Simulation summary

According to r²SCAN, an In vacancy near the interface of pseudomorphic In0.5Ga0.5As on InP(001) (3.7 Å into the InP from interface 1, at a site bonded to 4 P) (remark: one site in one model; the defect moves or rebonds away from this site; not converged with the cell's size; the same calculation in HSE06 missed its lab check) has an effective correlation energy U_eff at charge state 0 of 0.04 eV, an effective correlation energy U_eff at charge state -1 of -0.32 eV and an effective correlation energy U_eff at charge state -2 of 0.13 eV. According to TASK, a C vacancy near the interface of nitrided SiO2 on the polar faces of 4H-SiC (3.2 Å into the 4H-SiC from interface 2, the C face, (000-1), of 4H-SiC against nitrided SiO2, at a site bonded to 4 Si) (remark: one site in one model; includes a wider rearrangement of the stack; the carrier is trapped on other atoms nearby; involves a charge that breaks a bond of the interface's own; the same calculation in HSE06 missed its lab check) has an effective correlation energy U_eff at charge state 0 of 1.43 eV and an effective correlation energy U_eff at charge state -1 of 0.59 eV. At the HISS level, oxygen vacancy (V_O) in the vicinity of the SiO2/Si(110) interface (2.6 Å into the amorphous SiO2 from interface 2, at a site bonded to 2 Si) (remark: one site in one model; the carrier is trapped on other atoms nearby; its rebonding leaves an atom further out short of a bond; the same calculation in HSE06 missed its lab check) shows an effective correlation energy U_eff at charge state +1 of -1.09 eV. According to r²SCAN, N interstitial near the amorphous Al2O3/amorphous InGa3Zn2O8 interface (0.7 Å into the amorphous InGa3Zn2O8 from interface 2, bonded to 1 In + 2 O at charge +3, bonded to 1 Ga + 1 O + 2 Zn at charge -1) (remark: one site in one model; includes a wider rearrangement of the stack; the same calculation in HSE06 missed its lab check) has an effective correlation energy U_eff at charge state +1 of 0.14 eV and an effective correlation energy U_eff at charge state 0 of 0.81 eV. At the HSE level, Zr on Si's site near the interface of orthorhombic Hf0.5Zr0.5O2(100) on amorphous SiO2 (1.1 Å into the amorphous SiO2 from interface 1, at a site bonded to 4 O) (remark: one site in one model; involves a charge at which the stack's own anions bond to each other; this method missed its lab check) shows an effective correlation energy U_eff at charge state +1 of -1.15 eV. At the r²SCAN level, interstitial O near the interface of amorphous SiO2 on amorphous InGaZnO4 (4.7 Å into the amorphous InGaZnO4 from interface 1, bonded to 1 In + 1 O + 1 Zn at charge +2, bonded to 1 Ga + 1 In + 1 Zn at charge -2) (remark: one site in one model; not converged with the cell's size; its depth differs with its charge; the same calculation in HSE06 missed its lab check) shows an effective correlation energy U_eff at charge state +1 of 0.17 eV and an effective correlation energy U_eff at charge state 0 of 1.03 eV. At the HSE level, O interstitial near the amorphous Al2O3/amorphous In3GaZn2O8 interface (2.6 Å into the amorphous In3GaZn2O8 from interface 2, bonded to 1 O + 1 Zn at charge +1, bonded to 1 Ga + 1 In + 1 Zn at charge -2) (remark: one site in one model; its depth differs with its charge; this method missed its lab check) shows an effective correlation energy U_eff at charge state -1 of -0.24 eV. According to TASK, an interstitial C atom close to the interface between Al2O3 and 4H-SiC(0001) (4.4 Å into the amorphous Al2O3 from interface 2, the C face, (000-1), of 4H-SiC against Al2O3, bonded to 1 Al + 2 O at charge +2, bonded to 3 Al + 1 O at charge -2) (remark: one site in one model; includes a wider rearrangement of the stack; not converged with the cell's size; the same calculation in HSE06 missed its lab check) has an effective correlation energy U_eff at charge state +1 of -1.36 eV and an effective correlation energy U_eff at charge state 0 of 0.98 eV.